Computed values

Crystal & Case & Theory & Remark & Ionization energy [eV] \\
\hline
Ge2SSe & two-dimensional crystal & PBE & - & 4.97 \\
cadmium(II) iodide & two-dimensional crystal & HSE06@PBE & - & 7.00 \\
gallium(II) selenide & two-dimensional crystal & PBEsol & - & 5.85 \\
PbSnO2 & sheet, -0.75% uniaxial strain along a shortest lattice vector & r²SCAN & doubtful & 6.05 \\
Zr2S2SeTe & two-dimensional crystal, in-plane εxx = εyy = +3% & r²SCAN+SOC & doubtful & 5.50 \\
GST-124 & two-dimensional crystal & vdW-DF-cx & doubtful & 4.64 \\
InAgI2 & two-dimensional crystal, +0.8% uniaxial strain along the shortest lattice vector & HSE06@PBE & - & 5.97 \\
Zn2In2O5 & sheet, on the lattice of Cd2In2O5 & PBE & - & 7.54 \\
platinum(IV) selenide & two-dimensional crystal, in-plane uniaxial ε = +4%, ⊥ shortest lattice translation & LDA & - & 5.83 \\
ZrPtS2Se2 & sheet & r²SCAN & doubtful & 5.76 \\
molybdenum(IV) sulfide & two-dimensional crystal, using the MoSe2 cell parameters & PBEsol & - & 5.75 \\
magnesia & two-dimensional crystal & WC & - & 4.62 \\
cobalt dichloride & two-dimensional crystal, in-plane uniaxial ε = +2%, ⊥ shortest lattice translation & r²SCAN & - & 7.01 \\
lead monoxide & two-dimensional crystal & LDA & - & 4.96 \\
InSbSe3 & two-dimensional crystal, using the BiSbSe3 cell parameters & RPBE & doubtful & 5.55 \\
tin(IV) selenide & two-dimensional crystal, in-plane uniaxial ε = +2.4%, ⊥ shortest lattice translation & WC & - & 5.98 \\
O3I & two-dimensional crystal & PBE & - & 8.09 \\
Zr2Se3S & two-dimensional crystal & MS2 & - & 6.03 \\
SnGeS2Se2 & two-dimensional crystal, -2% uniaxial strain along the shortest lattice vector & r²SCAN & - & 5.94 \\
GeSb2Se4 & two-dimensional crystal, in-plane εxx = εyy = -0.75% & LDA & doubtful & 5.70 \\
BiSb3S6 & two-dimensional crystal, in-plane uniaxial ε = +1%, ⊥ shortest lattice translation & PBE0@PBE & doubtful & 6.26 \\
Ga3As3H2 & two-dimensional crystal & HSE06@PBE & doubtful & 4.09 \\
InGaSSe & sheet, -1% biaxial strain in its plane & PBE0@PBE & - & 6.86 \\
Al2SeS & sheet & PBE+D3(BJ) & - & 5.94 \\